calcium carbodiimide [R-3m, rhombohedral]
functional: DFT-PBEsol
lowest ω_opt(Γ) (< 0 if imaginary): 249.2 cm-1
directionally averaged lattice thermal conductivity κL at 300 K: 15.06 W/mK
phonon thermal conductivity κph in the plane normal to c at 300 K: 15.18 W/mK
c-axis κ_lat at 300 K: 14.82 W/mK
average κL at 300 K (isotopically pure): 15.26 W/mK